Simulation summary

With r2SCAN0, we obtain for Sr2CaF6 (space group Immm, orthorhombic) a magnetic moment of 0.00 μB/atom.

With r2SCAN+rVV10, we obtain for GdNi4P2 (space group P42/mnm) a computed band gap of 0.00 eV.

With PBEsol+U, of the electrons alone, at long wavelengths, we obtain for Li5V3O8 (space group C2/c) a refractive index of 2.538 and a birefringence of 0.476.

With a study of an altermagnet's splitting in HSE06 (with r2SCAN's k-mesh correction), we obtain for CuFeO(AsO4) (space group C2/c, monoclinic) (remark: from a coarse k-mesh) a mean altermagnetic splitting in HSE06 of 0.086 eV.